DFT results

Formula  Case  Method  Remark  Y···O separation of the attacked centre and the leaving atom [Å]  Distance from the molecule-derived O to the attacked Y site [Å]  O(molecule)–H(transferred) distance [Å]  Distance between the leaving O and the transferred H [Å]
Y2O3 glass  reaction Y-O + H2O → Y-OH + H-O of one molecule with one Y-O bond, at one 2.49 Å bond picked as typical, with the attacked Y bonded to 5 O, and the leaving O to 4 Y at angles of 102°, 114° and 115° to the bond, in the product  r2SCAN+rVV10  a learned potential made the glass; other bonds change too; the molecule falls apart with no barrier; the attacked bond doesn't fully break  2.96  2.49  1.53  0.99